Simulation summary

* a-InGaZnO4 (cooling rate 270 K/ps), Ga atom (bonded to 4 O; 2.74 Å from the defect) at an O vacancy holding one H (charge +1; as H on metal; the missing O was bonded to 2 In and 2 Zn; nearest metals Zn at 1.8 Å, Zn at 1.8 Å, In at 2.6 Å, In at 2.7 Å and Ga at 2.8 Å): LAK on r²SCAN geometries (remark: such values missed their lab check; a learned potential made the glass) quadrupole coupling C_Q of ⁷¹Ga -11.9 MHz